compound	space group	system	functional	calculated electronic band gap [eV]	expt.
NaIrSe2	#166	-	r2SCAN+rVV10	1.06	-
NaMnVO4	Cc	-	r2SCAN+U	2.52	-
PaF5	#125	-	DFT-HSE06	5.36	-
monoclinic K2SnBr6	-	-	HSE06 with spin-orbit coupling	2.74	-
Ra2CaBr6	#87	-	r2SCAN+rVV10	4.10	-
CsFeHgAs	P4/nmm	-	DFT-r2SCAN	0.00	-
LiAgTe	#139	-	r2SCAN+rVV10	1.75	-
AlSi3P	Cc	-	r2SCANh	1.34	-
Tl2PtSe2	#65	-	DFT-HSE06	0.17	-
Rb2CuInBr6	I4/m	-	DFT-HSE06	0.94	-
Cs2K3AgAs2	C2221	start: r²SCAN	GW (G₀W₀@r2SCAN)	1.21	-
Rb2LaNb2O7Cl	#123	-	DFT-r2SCAN	2.07	-
CsLiWS4	#82	start: r²SCAN	GW (G₀W₀@r2SCAN)	3.61	-
GdPd6Pb	#225	-	DFT-r2SCAN	0.00	-
RaAlSiH	#186	-	r2SCANh	0.99	-
LaRhTl5	#123	-	DFT-r2SCAN	0.00	-
Na3LiCo2O6	#1	-	DFT-r2SCAN	1.10	-
TaOF3	#4	start: r²SCAN	GW (G₀W₀@r2SCAN)	7.27	-
chalcopyrite ZnGeN2	-	-	r2SCAN+rVV10	2.05	ZnGeN2 (Pna21): band gap 3.4 eV (vapor-liquid-solid grown, photoluminescence)
LiMgSbO4	#74	-	DFT-r2SCAN	2.67	-
Ag2HgO2	#15	-	DFT-HSE06	1.00	-
V2As	Pmmn	-	DFT-r2SCAN	0.00	-
Cs2SiI6	Fm-3m	-	r2SCAN+rVV10	0.29	-
Li2SO4	#121	-	r2SCANh	7.79	-